formula & case & functional & remark & result \\
\hline
H-covered Si(110) with one adatom bound to each topmost Si & etch step (*Si)(*SiH)SiF2 + HF(g) + HF(g) → (*Si)SiF3 + *SiH2 + HF(g) (HF breaking the Si-Si chain bond, with a second HF as the proton's relay; once the site has reacted with 1 HF), periodic slab with a lateral area of 1.25 nm² & transition-state theory on r²SCAN+rVV10 & this method missed its lab check on barriers; a lower path may exist; other bonds change too & log10 of the rate constant in s⁻¹ for reaction from the adsorbed state at 25 °C -12.0; log10 of the rate constant in s⁻¹ for reaction from the adsorbed state at 250 °C -2.3; log10 of the rate constant in s⁻¹ for reaction from the adsorbed state at 600 °C 2.8 \\
Ge(001)-(2×1), bare except at the reaction site & reaction CH2* → CH* + H* (decomposition of an adsorbed fragment; the group's H moves to a surface Ge atom that is two bonds from its site) bridging the two atoms of one dimer (Ge and Ge), 2.56 nm² slab cell & transition-state theory on rev-vdW-DF2//r²SCAN+rVV10 & r2SCAN+rVV10 missed its lab check on barriers; other bonds change too; the surface rearranged as it relaxed & log10 of the rate constant in s⁻¹ from the start of the path at 300 °C -6.8; log10 of the rate constant in s⁻¹ from the start of the path at 400 °C -3.8; log10 of the rate constant in s⁻¹ from the start of the path at 500 °C -1.6 \\
F-terminated wurtzite ZnO(10-10) with 11.9 F/nm² & ligand transfer F* + CH3COOH → CH3COO* + HF, which hands CH3COO to a top Zn atom (originally bonded to 4 F and 1 O), lateral cell area of 1.34 nm² & transition-state theory on r²SCAN+rVV10 & this method missed its lab check on barriers; a lower path may exist; the products lie above the transition state; the surface is metastable, as it has a lower form & log10 of the rate constant (s⁻¹) from the adsorbed state at 150 °C 6.1; log10 of the rate constant (s⁻¹) from the adsorbed state at 250 °C 7.4; log10 of the rate constant (s⁻¹) from the adsorbed state at 350 °C 8.3 \\
β-Si3N4(0001) with respective NH2 and NH surface densities of 6.0 and 6.0 nm⁻² & reaction N-H* + SiH2Me2 → N-SiHMe2* + H2 (first ligand exchange), periodic cell with a 1.50 nm² cross section & transition-state theory on HSE06-D3(BJ)//r²SCAN+rVV10 with a ωB97M-V cluster correction & r2SCAN+rVV10 missed its lab check on barriers & log10 of the rate constant (s⁻¹) for reaction from the adsorbed state at 300 °C -0.9; log10 of the rate constant (s⁻¹) for reaction from the adsorbed state at 400 °C 1.0 \\
α-cristobalite SiO2(101) with 4.9 Q3 silanols (single Si-OH) per nm² & reaction O-Fe(C5H5)* + H2O → O-Fe(OH)* + CpH (co-reactant's ligand exchange; following O-H* + FeCp2 → O-Fe(C5H5)* + CpH; the grafted Fe is bonded to one O and one OH of the surface), 1.63 nm² slab cell & transition-state theory on HSE06-D3(BJ)//r²SCAN+rVV10 & r2SCAN+rVV10 missed its lab check on barriers; the products lie above the transition state & log10[k(300 °C)/s⁻¹], starting from an intermediate 6.8; log10[k(400 °C)/s⁻¹], starting from an intermediate 7.6 \\
hydroxylated m-ZrO2(-111) with 4.5 bridging OH per nm² & reaction O-H* + Zr(OMe)4 → O-Zr(OMe)3* + MeOH (first ligand exchange), periodic cell with a 1.33 nm² cross section & transition-state theory on HSE06-D3(BJ)//r²SCAN+rVV10 & r2SCAN+rVV10 missed its lab check on barriers; the products lie above the transition state & log10 of the rate constant (s⁻¹) for reaction from the adsorbed state at 100 °C 3.8; log10 of the rate constant (s⁻¹) for reaction from the adsorbed state at 200 °C 5.5; log10 of the rate constant (s⁻¹) for reaction from the adsorbed state at 300 °C 6.6; log10 of the rate constant (s⁻¹) for reaction from the adsorbed state at 400 °C 7.4 \\
amorphous ZrF4 & ligand transfer F* + AlCl(CH3)2 → Cl* + AlF(CH3)2, which hands Cl to a top Zr atom (originally bonded to 6 F), 1.39 nm² cell & transition-state theory on RPBE//r²SCAN+rVV10 & r2SCAN+rVV10 missed its lab check on barriers; a higher saddle may lie on the way; a lower path may exist; one site of one small amorphous model; the products lie above the transition state & log10 of the rate constant (s⁻¹) from the adsorbed state at 150 °C 11.2 \\
Mo(110) with 0.9 I per nm² on its terrace & etch step *MoI + *I → MoI2(g) (the Mo is an adatom, and takes I from the terrace), 1.12 nm² cell & transition-state theory on r²SCAN+rVV10 & not checked against measurements; a higher saddle may lie on the way; the products lie above the transition state & log10 k for crossing the barrier at 25 °C (k in s⁻¹) 7.5; log10 k for crossing the barrier at 250 °C (k in s⁻¹) 9.6; log10 k for crossing the barrier at 600 °C (k in s⁻¹) 10.8 \\
clean copper (111) surface & reaction Cl* + H* → HCl (ligand's removal by adsorbed hydrogen; following HCl → Cl* + H*), 0.88 nm² slab cell & transition-state theory on r²SCAN+rVV10 & not checked against measurements; the products lie above the transition state & log10 k (k in s⁻¹) at 100 °C -6.3; log10 k (k in s⁻¹) at 200 °C -2.0; log10 k (k in s⁻¹) at 300 °C 0.8; log10 k (k in s⁻¹) at 400 °C 2.8 \\
otherwise clean Si(001)-2×1 with one C atom substituted at the nearest equivalent top-layer site that is not bonded to the site & reaction PH2* → PH* + H* (decomposition of an adsorbed fragment; the group's H moves to a surface Si atom that is two bonds from its site) at the two atoms of one dimer (Si-PH2 and Si-H), 2.36 nm² slab cell & transition-state theory on RPBE//r²SCAN+rVV10 & r2SCAN+rVV10 missed its lab check on barriers; a bare dimer is flat rather than buckled in some state & log10 k (k in s⁻¹) at 400 °C 5.1; log10 k (k in s⁻¹) at 600 °C 6.8; log10 k (k in s⁻¹) at 800 °C 7.9; log10 k (k in s⁻¹) at 1000 °C 8.6 \\
Ru(10-10) with 6.5 Cl per nm² on its terrace & etch step *RuO3 + *Cl → RuO3Cl(g) (the Ru is an adatom, and takes Cl from the terrace), 0.92 nm² cell & transition-state theory on rev-vdW-DF2//r²SCAN+rVV10 & not checked against measurements; a higher saddle may lie on the way; its electronic state is in doubt; r2SCAN+rVV10's magnetism here may be an artefact; the products lie above the transition state & log10 k for crossing the barrier at 25 °C (k in s⁻¹) 5.2; log10 k for crossing the barrier at 250 °C (k in s⁻¹) 8.0; log10 k for crossing the barrier at 600 °C (k in s⁻¹) 9.5 \\
hydroxylated bixbyite Y2O3(111) with 3.1 bridging OH/nm² & reaction O-H* + InMe3 → O-InMe2* + CH4 (first ligand exchange), 1.94 nm² slab cell & transition-state theory on RPBE//r²SCAN+rVV10 & r2SCAN+rVV10 missed its lab check on barriers & log10 of the rate constant in s⁻¹ from the adsorbed state at 100 °C 2.0; log10 of the rate constant in s⁻¹ from the adsorbed state at 200 °C 4.3; log10 of the rate constant in s⁻¹ from the adsorbed state at 300 °C 5.8; log10 of the rate constant in s⁻¹ from the adsorbed state at 400 °C 6.9 \\
hydroxylated anatase TiO2(001), with 4.7 terminal OH per nm² & reaction O-Ti(OtBu)3* + H2O → O-Ti(OH)(OtBu)2* + tBuOH (co-reactant's ligand exchange; following O-H* + Ti(OtBu)4 → O-Ti(OtBu)3* + tBuOH; the grafted Ti is bonded to one O and one OH of the surface), 1.28 nm² cell & transition-state theory on RPBE//r²SCAN+rVV10 & r2SCAN+rVV10 missed its lab check on barriers; the products lie above the transition state & log10 of the rate constant in s⁻¹ from the adsorbed state at 300 °C 6.5; log10 of the rate constant in s⁻¹ from the adsorbed state at 400 °C 7.4 \\
clean strained-Si (001) surface (2×1, +1.5% in-plane strain) & reaction Sn (adatom) + Si (top layer) → Sn (top layer) + Si (adatom) (an adatom's exchange into the top layer), 2.44 nm² slab cell & transition-state theory on RPBE//r²SCAN+rVV10 & not checked against measurements; a higher saddle may lie on the way; its electronic state is in doubt & log10 k (k in s⁻¹) at 400 °C 4.3; log10 k (k in s⁻¹) at 600 °C 6.2; log10 k (k in s⁻¹) at 800 °C 7.5; log10 k (k in s⁻¹) at 1000 °C 8.3 \\
hydroxylated m-HfO2(001) with 7.6 bridging OH per nm² & reaction O-H* + O-ZnEt* → (O)2Zn* + C2H6 (later ligand exchange; following O-H* + ZnEt2 → O-ZnEt* + C2H6; the grafted Zn is bonded to two O and one OH of the surface), periodic cell with a 1.06 nm² cross section & transition-state theory on r²SCAN+rVV10 & this method missed its lab check on barriers & log₁₀ k at 100 °C (barrier crossing, k in s⁻¹) -9.0; log₁₀ k at 200 °C (barrier crossing, k in s⁻¹) -4.4; log₁₀ k at 300 °C (barrier crossing, k in s⁻¹) -1.5; log₁₀ k at 400 °C (barrier crossing, k in s⁻¹) 0.6 \\
Si(001)-(2×1), bare except at the reaction site & reaction SiH2Cl* → SiH2* + Cl* (decomposition of an adsorbed fragment; the group's Cl moves to a surface Si atom that is three or more bonds from its site, and its Si atom bonds to a surface Si atom that is two bonds from its site) at the two atoms of one dimer (Ge-SiH2Cl and Ge-Cl), 2.36 nm² slab cell & transition-state theory on r²SCAN+rVV10 & this method missed its lab check on barriers; a state with two lone dangling bonds may have a lower, spin-polarized form; the reference surface relaxed to a lower form & log10 k (k in s⁻¹) at 400 °C 7.8; log10 k (k in s⁻¹) at 600 °C 8.7 \\
a-Al2O3 with 7.2 OH/nm² & reaction O-H* + Si2Cl6 → O-Si(SiCl3)Cl2* + HCl (first ligand exchange; SiCl3 = trichlorosilyl), 1.11 nm² slab cell & transition-state theory on r²SCAN+rVV10 & this method missed its lab check on barriers; a higher saddle may lie on the way; one patch of a glass that a learned potential made; other bonds change too & log10 of the rate constant in s⁻¹ from the adsorbed state at 100 °C 11.2; log10 of the rate constant in s⁻¹ from the adsorbed state at 200 °C 11.5; log10 of the rate constant in s⁻¹ from the adsorbed state at 300 °C 11.7; log10 of the rate constant in s⁻¹ from the adsorbed state at 400 °C 11.9 \\
otherwise clean GaAs(110) surface & reaction Ga(C2H5)2* → GaC2H5* + H* + C2H4(g) (β-hydride elimination; the group's β H atom goes to a surface Ga atom that is three or more bonds from its site) at two bonded surface atoms (Ga-H and As-Ga(C2H5)2), 1.35 nm² slab cell & transition-state theory on RPBE//r²SCAN+rVV10 & not checked against measurements & log10 k (k in s⁻¹) at 400 °C 3.3; log10 k (k in s⁻¹) at 550 °C 5.0; log10 k (k in s⁻¹) at 700 °C 6.2 \\